InGaZnO4 (amorphous, quench rate = 3 K/ps), O atom (neighbours Ga at 1.83 Å (which has 3 O), Zn at 1.99 Å (4 O), In at 2.11 Å (5 O); 2.91 Å from the defect) at an O vacancy (charge +1; the missing O was bonded to 1 In, 1 Ga and 2 Zn; nearest metals Ga at 1.9 Å, Zn at 2.0 Å, Zn at 2.3 Å, In at 2.5 Å and Zn at 3.0 Å) / HSE06 on r2SCAN geometries (remark: a learned potential made the glass; this form is never the stable one in HSE06) / net s spin on the atom (in its PAW sphere) 0.007 electrons / net p spin on the atom (in its PAW sphere) 0.067 electrons